When an H atom (neighbours Ga at 1.61 Å (which has 3 O), In at 2.25 Å (5 O); nearest O at 2.68 and 2.69 Å; H at 2.23 Å) at an O vacancy holding two H (charge 0; as two H on metals; the missing O was bonded to 2 In and 1 Ga; nearest metals Ga at 1.8 Å, In at 2.3 Å, In at 2.4 Å, Ga at 3.2 Å and Ga at 3.4 Å) in a-InGaZnO4 at a low density of 5.24 g/cm³ is calculated with LAK on r2SCAN geometries (remark: such values missed their lab check, which had only other elements; a learned potential made the glass), the NQCC C_Q for ²H is 0.074 MHz and the electric field gradient asymmetry parameter is 0.12.
When the reaction O-[C5H13O2Si]* + Hf(MeCp)2Me(OMe) → O-Hf(MeCp)2(OMe)* + [C5H13O2Si]Me (Hf(MeCp)2Me(OMe) = methoxo(methyl)bis(methylcyclopentadienyl)hafnium) at a full inhibitor layer of trimethoxy(propyl)silane (bound by Si(nPr)(OMe)3 + H* → SiC5H13O2* + CH4O; 2.8 per nm²) on amorphous SiO2 with 4.1 OH per nm² (1.45 nm² cell, gas at 10 Pa) is calculated with transition-state theory on ωB97M-V//r2SCAN+rVV10 (remark: not checked against measurements; from a constrained structure, not a true saddle; one patch of a glass that a learned potential made; the final products' energy is unknown; the slab has a lower form; with estimated vibrations), the base-10 logarithm of the per-site net rate in s⁻¹ at 150 °C, assuming no competing reactions is -39.0, the base-10 logarithm of the per-site net rate in s⁻¹ at 250 °C, assuming no competing reactions is -32.2 and the base-10 logarithm of the per-site net rate in s⁻¹ at 350 °C, assuming no competing reactions is -27.7.
When the reaction O-[C4H12NSi]* + Hf(OtBu)4 → O-Hf(OtBu)3* + [C4H12NSi]OtBu (Hf(OtBu)4 = tetrakis(tert-butoxo)hafnium) at a full inhibitor layer of bis(dimethylamino)dimethylsilane (bound by SiMe2(NMe2)2 + H* → SiC4H12N* + C2H7N; 1.7 per nm²) on amorphous HfO2 with 6.7 OH per nm² (1.19 nm² cell) is calculated with r2SCAN+rVV10 (remark: not checked against measurements; crowded by its periodic images; from a constrained structure, not a true saddle; one patch of a glass that a learned potential made), the surface reaction barrier starting from the adsorbed state is 2.40 eV.
We ran r2SCAN+rVV10 on the reaction N-Hf(C5H5)(NMe2)2* + NH3 + NH3 → N-Hf(C5H5)(NH2)(NMe2)* + HNMe2 + NH3 (co-reactant's ligand exchange; following N-H* + HfCp(NMe2)3 → N-Hf(C5H5)(NMe2)2* + HNMe2; the grafted Hf is bonded to one NH of the surface) on β-Si3N4(0001) substrate with reactive-site densities of 6.0 NH2/nm² and 6.0 NH/nm² (surface supercell of 1.50 nm²) (remark: not checked against measurements) and found that its pre-reaction co-adsorption energy of both molecules, negative for binding is -0.80 eV, its E(separated products) − E(separated reactants) is 0.10 eV, its best-site reaction energy including product desorption, from separated reactants to separated products (best of the sites found) is -0.15 eV, its product-complex energy relative to the separated reactants (products adsorbed, not yet desorbed) is -0.38 eV and its total desorption energy of the two gaseous products is 0.48 eV.
When CH3C(CH)CHC(CH2)CH3 adsorbed on Ru(0001) is calculated with optB88-vdW//rev-vdW-DF2 (remark: the same calculation in rev-vdW-DF2 missed its lab check), the E_f (vs. CH4(g), H2(g)) is 4.33 eV.
When an N dangling bond (backed by two Si and one Ga) near the interface of Si3N4 on the polar faces of GaN (1.1 Å into the amorphous Si3N4 from interface 1, the Ga face, (0001), of GaN against Si3N4, total charge 0, reaction: N• + H2 → N-H + H) is calculated with HSE06 (remark: one path at one site in one model; the released atom ends up bonded, not free; an end point may not be fully relaxed; the path dips below its end; the products have a lower arrangement; not checked against measurements), the energy change of the reaction (products minus reactants) is -1.05 eV.
When gaseous RhCp(CO)(PMe3) (name: carbonyl(cyclopentadienyl)(trimethylphosphine)rhodium) is calculated with ωB97M-V//ωB97X-D3(BJ) (remark: not checked against measurements; the ion is at best metastable), the vertical detachment energy of the anion is 0.70 eV.
When the etch step (*Si)SiF3 + *Si-F → *Si-*Si + SiF4(g) (SiF4 leaving, with a neighbour's F; once the site has reacted with 2 F2) on (110)-oriented silicon in which every top surface atom carries one F atom (in-plane cell area of 1.25 nm²) is calculated with r2SCAN+rVV10 (remark: the saddle covers only a later part of the step), the Si-F distance at the transition state (a bond that the reaction forms) is 1.90 Å, the silicon–fluorine separation in the transition state for the bond that breaks is 1.71 angstrom and the TS bond distance of the Si–Si bond cleaved in the reaction is 3.19 angstrom.
We ran PBEsol + non-self-consistent spin-orbit coupling on rescaled r2SCAN geometries on a free-standing 0.63 nm thick (100) film of cubic wolfram (W) (Im-3m) (4-layer slab at 300 K, current in the [011] direction) (remark: not checked against measurements; functionals differ widely on its moments) and found that its ballistic-limit G/W is 7.20 G₀/nm, its ballistic conductance per unit cross-sectional area is 0.883 ×10¹⁵ S/m², its per-area ballistic conductance ratio (G/A)/(G/A)_bulk is 1.07 and its CRTA conductivity divided by the bulk value at identical τ is 0.437.
We ran rev-vdW-DF2 on the reaction CH3NCH2* → CH3NCH* + H* on Mo(321) (remark: not checked against measurements) and found that its ΔE_rxn (species adsorbed separately) is -0.47 eV.